Simulation summary

Compound; Space group; System; Functional; Remark; Result
hydroxylated monoclinic HfO2(-111), with 2.3 terminal OH and 2.3 bridging OH per nm²; -; "Cl atom (bonded to Ta, and to Hf of the surface; Cl-Ta 2.48 Å, Cl-surface Hf 2.62 Å) of intact adsorbed TaCl5, coverage 0.76 per nm²"; HSE06 ΔSCF on r2SCAN+rVV10 geometries; "not checked against measurements; a bond of the surface opens"; Cl 2p3/2 BE relative to that of Cl bound to Ta in TaCl5 vapor (2.27 Å from the adjacent heavy atom) -2.00 eV
O vacancy close to the Si(001)/HfO2 interface; -; 4.2 Å into the amorphous HfO2 from interface 2, the lower (001) face of Si against HfO2, at a site bonded to 3 Hf, Fermi level at the VBM of Si, against O2 molecules; HSE06; "one site in one model; the defect moves or rebonds away from this site; not converged with the cell's size; a lower structure may be missing; not checked against measurements"; formation energy, charge state +2 3.43 eV
indium zinc oxide (amorphous, 2 In per 1 Zn); -; "In atom (neighbours O at 2.08, 2.15, 2.18, 2.20, 2.26 and 2.31 Å; nearest metal Zn at 3.03 Å; 4.94 Å from the defect) at an O vacancy (charge +1; the missing O was bonded to 4 In; nearest metals In at 2.0 Å, In at 2.3 Å, In at 2.4 Å, In at 2.8 Å and Zn at 3.7 Å)"; LAK on r2SCAN geometries; "not checked against measurements; a learned potential made the glass; the structure isn't a minimum in HSE06; it may ionize in a larger cell; the isotropic part lacks core polarization; this form is never the stable one in HSE06"; "¹¹⁵In isotropic hyperfine coupling constant 51.8 MHz; principal ¹¹⁵In hyperfine coupling constant of least magnitude 51.1 MHz; second-strongest principal hyperfine coupling to the indium-115 nucleus 51.5 MHz; ¹¹⁵In A-tensor principal value (largest by absolute value) 52.9 MHz"
Ir cluster with 4 atoms on Mo(110); -; lowest-energy flat-lying configuration; r2SCAN+rVV10; -; "d_min(Ir-Ir) in the cluster 2.72 Å; d_min(Mo_surf) 2.43 Å; Q_Bader of the cluster -3.01 e; μ_spin(cluster), Hirshfeld 0.0 μ_B; cluster adhesion energy referenced to the unrelaxed gas-phase cluster in its supported shape (positive means bound) 23.05 eV"
diamond cubic Si; Fd-3m; Er on Si's site, charge -1, Er relaxed off the site, no free-carrier scattering; HSE06 (partly with r2SCAN force constants) + T-matrix and Boltzmann transport; "the same calculation in r2SCAN missed its lab check on dopants that give free carriers; from a small supercell, whose images affect the defect strongly; rough, as an atom is too loosely held to be harmonic"; "κ_lat(300 K) at a defect concentration of 1×10¹⁷ cm⁻³ 166 W/m-K; κ_lat(300 K) at a defect concentration of 1×10¹⁸ cm⁻³ 148 W/m-K; lattice thermal conductivity at 300 K for a defect concentration of 1 × 10¹⁹ cm⁻³ 100 W/m-K; phononic thermal conductivity at 300 K with 1 × 10²⁰ defects per cubic centimeter 36.6 W/m-K"
amorphous SiCN:H dielectric whose H atomic fraction is 39% (represented by Si36N22C28H54); -; reaction Si-CH3 + H2 → Si-H + CH4 of one molecule with one Si-CH3 bond, at one 1.85 Å bond picked for a low product, with the attacked Si bonded to 2 N and 2 C, and the leaving C to 3 H and 1 Si at angles of 108°, 110° and 114° to the bond, with the molecule beside it, before it reacts; r2SCAN+rVV10; the glass is a bond-switching model; "atoms-in-molecules (AIM) charge on the Si undergoing attack 2.96 e; Bader charge of the leaving carbon -0.77 e; partial charge (Bader) on the attacking H of the molecule -0.01 e; Bader charge on the transferred H atom 0.00 e"
CH3N(CH3)CH2CHN(CH2)CH3(a) → CH3N(CH3)CH2CHN(CH)CH3(a) + H(a) on CoAl(110)-Al/Co; -; -; harmonic transition-state theory on RPBE//rev-vdW-DF2; -; "log10 k_fwd (s⁻¹) at 200 °C 9.9; log10 k_fwd (s⁻¹) at 300 °C 10.6; log10 k_fwd (s⁻¹) at 400 °C 11.1; log10 of the reverse reaction rate per site in s⁻¹ at unit coverages and 300 °C 4.4"
α-Al2O3; R-3c, rhombohedral; Zn substituting for Al (Zn(Al)), charge +1, spin 1, about C3 symmetry, nucleus: O with 3 Al at 1.90 to 1.99 Å and 1 Zn at 2.08 Å, with the most spin, mean of 3 alike; HSE06; -; "principal component of A(¹⁷O) with the smallest absolute value 13.1 MHz; intermediate-magnitude principal value of the ¹⁷O hyperfine tensor 13.9 MHz; principal component of A(¹⁷O) with the largest absolute value -74.4 MHz; core contribution to the ¹⁷O Fermi contact term 24.9 MHz"